formula, symmetry, case, theory, cell volume per atom [A^3/atom]
SrBiFeNbO₆, R3, -1.5% biaxial strain in the (0001) plane, HSE06, 13.1